Sn2HfTiO6 [I4mm] (at 4 GPa) was studied in DFT-PBEsol, where its cell parameter a equals 5.567 Å, its lattice parameter c equals 8.249 Å, its crystal density equals 7.273 g/cm³, its average nearest-neighbour interatomic distance equals 2.007 Å, its smallest first-neighbour distance of oxygen equals 1.798 Å and its longest O–X distance (X = first-shell neighbor) equals 2.058 Å. In2NAs [R3m] (-1.5% biaxial strain in the (11-20) plane) was studied in DFT-PBE, where its cell parameter a equals 3.898 Å, its lattice parameter c equals 19.72 Å, its crystal density equals 6.033 g/cm³, its average nearest-neighbour interatomic distance equals 2.304 Å, its smallest first-neighbour distance of nitrogen equals 2.173 Å and its longest N–X distance (X = first-shell neighbor) equals 2.343 Å. Within hybrid DFT (HSE06), SrAg4PbO4 [C2] is found to have a calculated E_g of 2.90 eV. cubic IrNiSi [F-43m] was studied in MACE-MPA-0 (machine-learned potential), where its minimum optical phonon frequency ω_min at the Γ point (imaginary modes negative) equals 126.3 cm-1.